Simulation summary

DFT (PBEsol) run on Ti3Pd2 in P4/mmm finished: crystal density = 7.74 g/cm³, signed distance to the hull of all other phases (positive above) = 52 meV/atom, density of states at the Fermi level = 1.12 per eV per atom
HSE06 hybrid DFT run on antiperovskite Ca3SnO in Pm-3m finished: calculated minimum direct band gap = 0.37 eV
r2SCAN+U run on rhombohedral Na3Co3MnO8 in No. 166 (remark: without scattering by spins) finished: a-axis lattice thermal conductivity κ_lat at 300 K (r2SCAN+U, phonon BTE) = 20.47 W/(m K), b-axis lattice thermal conductivity κl at T = 300 K from Boltzmann transport theory at the r²SCAN+U level = 20.47 W/(m K), c-axis lattice thermal conductivity at 300 K from the Boltzmann transport equation with r2SCAN+U = 5.64 W/(m K), lattice thermal conductivity along the most conductive direction at 300 K (BTE, r2SCAN+U) = 20.47 W/(m K), directionally averaged isotopically pure lattice thermal conductivity κ_lat at 300 K from the Boltzmann transport equation with r²SCAN+U = 15.54 W/(m K)
r2SCAN+rVV10 run on orthorhombic ZrAsTe in No. 71 finished: formation enthalpy = -1.04 eV per atom